Bi₂SnF₈ (C2/m, monoclinic)
functional: DFT (r2SCAN)
mean Bader basin volume (Bi): 16.0 Å³
mean Bader basin volume (Sn): 19.1 Å³
mean Bader basin volume (F): 13.4 Å³

CaSnP4O12 (C2/c)
functional: DFT (r2SCAN)
electrons per atom (filled shells, O 2p): 4.9
band centre from the valence band top (filled shells, O 2p): -4.19 eV

P₂Se₃ (diphosphorus triselenide) (P2₁/c, monoclinic)
functional: r2SCAN+SOC
r2SCAN gap with the coupling: 1.92 eV

Ra₂GdNbO₆ (Fm3̄m, cubic)
functional: r2SCAN shifted to the HSE06 gap
refractive index at long wavelengths: 2.08
electronic permittivity: 4.34
refractive index at 589 nm: 2.13
Abbe number: 31
onset of direct absorption at 1 per μm: 4.44 eV
calculated onset above band gap: 0.03 eV

Ba₂Ga₃Al₄Ge (P4̄m2, tetragonal)
functional: DFT (r2SCAN)
volume: 22.8 Å³ per atom

Fe6CoSi (P4/mmm)
functional: r2SCAN+SOC
magnetic anisotropy constant: 0.24 MJ/m³
magnetic anisotropy energy: 0.020 meV per magnetic atom
magnetic anisotropy field: 0.28 T
magnetic hardness parameter: 0.25
bound on the energy product: 423 kJ/m³
spin magnetisation: 2.17 T

BaNiSi (P4/nmm)
functional: r2SCAN+rVV10
interband ε2 (0.5 eV): 28
interband ε2 (0.75 eV): 28
interband ε2 (1 eV): 20
interband ε2 (1.25 eV): 16
interband ε2 (1.5 eV): 11
interband ε2 (2 eV): 8.3

CaPd₈Ga₄ (I4/mmm, tetragonal)
functional: DFT (r2SCAN)
states at the Fermi level per eV per atom of its element (Ca 3d): 0.16
states at the Fermi level per eV per atom of its element (Pd 4d): 0.22
states at the Fermi level per eV per atom of its element (Ga 4s): 0.045
states at the Fermi level per eV per atom of its element (Ga 4p): 0.34

Pd₂CuIn (Pmmn, orthorhombic)
functional: DFT (r2SCAN)
mean Bader charge (Pd): -0.45 e
mean Bader charge (Cu): 0.16 e
mean Bader charge (In): 0.74 e

C8H18O4S4 (C2/c)
functional: r2SCAN+rVV10
electron density of states mass: 11 m_e
effective density of conduction states at 300 K: 8.8e+20 per cm³
distance to the next conduction band: 0.00 eV
hole mass: 20 m_e
hole density of states mass: 14 m_e
effective density of valence states at 300 K: 1.4e+21 per cm³

SmPtSn (P-62m)
functional: DFT (r2SCAN)
mean Bader basin volume (Sm): 18.2 Å³
mean Bader basin volume (Pt): 26.4 Å³
mean Bader basin volume (Sn): 22.6 Å³

LaMgFeAl₂ (P4/mmm, tetragonal)
functional: DFT (r2SCAN)
unscreened plasma energy of free electrons: 2.51 eV
least unscreened plasma energy over polarisations: 2.43 eV
lowest plasmon: 13.03 eV
sunlight absorbed by an opaque piece: 51 %
daylight through a 10 nm film: 25 %
width of hyperbolic range: 0.00 eV

ScPd₅ (P6̄2m, hexagonal)
functional: DFT (r2SCAN)
elastic constant (C11): 234 GPa
elastic constant (C12): 143 GPa
elastic constant (C13): 114 GPa
elastic constant (C33): 281 GPa
elastic constant (C44): 45.7 GPa

MoCrPt₆ (P4/mmm, tetragonal)
functional: DFT (r2SCAN)
calculated band gap with spin-orbit coupling: 0.00 eV

RbCoSeCl₆ (P1, triclinic)
functional: r2SCAN+U+rVV10
electron mass (at 3° from [10−1]): 2.1 m_e
electron mass (at 12° from [1−11]): 25 m_e
electron mass (at 27° from [011]): 36 m_e

Ca₅Au₂Ge₂ (Cmce, orthorhombic)
functional: DFT (r2SCAN)
plasma frequency: 1.82 eV
rms Fermi velocity: 2.60 ×10⁵ m/s
resistivity times mean free path: 41.5 ×10⁻¹⁶ Ω m²
lowest plasma frequency: 1.79 eV
highest plasma frequency: 1.85 eV
resistivity times mean free path along best axis: 39.9 ×10⁻¹⁶ Ω m²

AgTa₄Te₈ (R3̄m, rhombohedral)
functional: r2SCAN+rVV10
interband ε2 (3 eV): 7.4
interband ε2 (5 eV): 10

FeNi₃ (R3̄m, rhombohedral)
functional: DFT (r2SCAN)
absorption of a small sphere in water (400 to 700 nm): 14 μm²/μm³
absorption of a small sphere in water (700 to 1350 nm): 4.1 μm²/μm³

YAg₂Zn₉ (R3̄m, rhombohedral)
functional: DFT (r2SCAN)
shear modulus: 42.1 GPa
Young's modulus: 110 GPa
Poisson ratio: 0.30
density: 7.84 g/cm³
hydrostatic bulk modulus: 91.8 GPa
universal anisotropy index: 0.39

KZnScS₃ (Cmcm, orthorhombic)
functional: DFT (r2SCAN)
formation energy: -1.66 eV per atom

BaSr₅Au₄ (C2/m, monoclinic)
functional: DFT (r2SCAN)
interband ε2 (3 eV): 2.4
interband ε2 (5 eV): 4.8

Ir₂InGa (P4/mmm, tetragonal)
functional: DFT (r2SCAN)
states at the Fermi level: 0.28 per eV per atom

GeOF₂ (Pnna, orthorhombic)
functional: r2SCAN+rVV10
quadrupole coupling size (O): 7.36 MHz
highest NQR line (O): 1.99 MHz
field gradient Vzz (F): 17.3 ×10²¹ V/m²
field gradient's asymmetry (F): 0.06

C₁₅H₉Br₂NO₃ (P1̄, triclinic)
functional: r2SCAN+rVV10
nearest neighbours (C–H): 1.08 Å
nearest neighbours (O–N): 1.23 Å
nearest neighbours (C–C): 1.34 Å
nearest neighbours (C–O): 1.34 Å
nearest neighbours (C–Br): 1.89 Å

NbV2Au2 (I4/mmm)
functional: DFT (r2SCAN)
interband ε2 (3 eV): 18
interband ε2 (5 eV): 10

Nb₄CrRu₃ (P4/mmm, tetragonal)
functional: DFT (r2SCAN)
log moment slope with log volume: 5.38
hydrostatic bulk modulus: 240 GPa

Zr₃RhGa₃Ge₂ (P6̄2m, hexagonal)
functional: DFT (r2SCAN)
states at the Fermi level per eV per atom of its element (Zr 4d): 1.14
states at the Fermi level per eV per atom of its element (Rh 4d): 0.48
states at the Fermi level per eV per atom of its element (Ga 4s): 0.045
states at the Fermi level per eV per atom of its element (Ga 4p): 0.19
states at the Fermi level per eV per atom of its element (Ge 4s): 0.020
states at the Fermi level per eV per atom of its element (Ge 4p): 0.16

CrPt₉In₂ (P4/mmm, tetragonal)
functional: DFT (r2SCAN)
volume: 15.7 Å³ per atom

Sr₂Ag₃InGa₄ (P4̄m2, tetragonal)
functional: DFT (r2SCAN)
states at the Fermi level per eV per atom of its element (Sr 4d): 0.47
states at the Fermi level per eV per atom of its element (Ag 4d): 0.075
states at the Fermi level per eV per atom of its element (In 5s): 0.021
states at the Fermi level per eV per atom of its element (In 5p): 0.27
states at the Fermi level per eV per atom of its element (Ga 4s): 0.051
states at the Fermi level per eV per atom of its element (Ga 4p): 0.55

Mn₆FeSnN₂ (P4/mmm, tetragonal)
functional: DFT (r2SCAN)
mean Bader basin volume (Mn): 11.8 Å³
mean Bader basin volume (Fe): 15.7 Å³
mean Bader basin volume (Sn): 22.8 Å³
mean Bader basin volume (N): 9.9 Å³

Na₃PaNp₃S₈ (R3̄m, rhombohedral)
functional: DFT (r2SCAN)
energy above hull: 22 meV/atom
cohesive energy: 5.01 eV/atom
density: 5.45 g/cm³
formation energy with spin-orbit coupling: -1.857 eV/atom

Ba2GdRuO6 (Fm-3m)
functional: DFT (r2SCAN)
field gradient Vzz (O): 4.98 ×10²¹ V/m²
field gradient's asymmetry (O): 0.00
quadrupole coupling size (O): 3.08 MHz
highest NQR line (O): 0.925 MHz